First-principles data

- O at an interstitial site in a stack of orthorhombic Hf0.5Zr0.5O2 between two W(001) contacts, 1.9 Å from the electrode's outer plane at interface 1, 7.5×10¹³ per cm²: HSE06 (remark: one site in one model) number of Bader electrons that the electrode gains from the defect -0.94, Bader charge of the O atom -1.37 e
- freestanding (001)-oriented ZrO2 thin film 6 cation layers thick, cut from the ferroelectric orthorhombic Pca2_1 phase, polar axis c, with 2 NH3 taken up on each face per 27 Å² cell, faces named by its polarization as cut: r2SCAN+rVV10 (remark: not checked against measurements; the film left that phase as it relaxed, and what it became depends on the search) excess energy per surface area (mean of both faces, relative to the crystal and free NH3 at 0 K) 0.652 J/m², energy relative to the bulk monoclinic (P21/c) phase and free NH3 at 0 K 215.7 meV per cation
- HfGa2-type Al2Ti, r2SCAN structure: HSE06 + Boltzmann transport with a constant mean free path (remark: not checked against measurements) transverse orbital magnetoresistance Δρ/ρ (averaged over three axes, with field times mean free path at 100 T nm) 2.2 %, transverse orbital magnetoresistance Δρ/ρ (averaged over three axes, with field times mean free path at 1000 T nm) 52 %, longitudinal orbital magnetoresistance Δρ/ρ (averaged over three axes, with field times mean free path at 100 T nm) 1.1 %, longitudinal orbital magnetoresistance Δρ/ρ (averaged over three axes, with field times mean free path at 1000 T nm) 28 %
- amorphous mixed oxide of indium, gallium and zinc in the atomic proportions 4:1:1, O atom (of a hydroxyl; neighbours Ga at 1.90 Å (which has 4 O), Zn at 2.10 Å (5 O); H at 0.977 Å; 0.98 Å from the defect) at interstitial H (charge -1; as a hydroxyl; nearest metals Ga at 2.3 Å, In at 2.4 Å, In at 2.6 Å, Zn at 2.7 Å and In at 2.7 Å): LAK ΔSCF on r2SCAN geometries (remark: a learned potential made the glass; metals trap two of the electrons, and in HSE06 such forms are almost never as stable as charge +1; without the cell's charged background, about 0.2 eV higher per unit of positive charge) core-level O 1s binding-energy shift (relative to its element's mean in the defect-free film) 1.51 eV